Calculated properties

- silicon, gold–boron complex (Au_Si–B_Si), charge 0, spin 1, about C1 symmetry, nucleus: Si with 3 Si at 2.34 to 2.37 Å and 1 Au at 2.49 Å, 4.07 Å from the atom with the most spin: DD-PBE0 on HSE06 geometries (remark: the ground state is unsure; the isotropic part lacks core polarization) isotropic ²⁹Si hyperfine coupling a -56.8 MHz, axial ²⁹Si hyperfine coupling b (A∥ = a + 2b) -13.1 MHz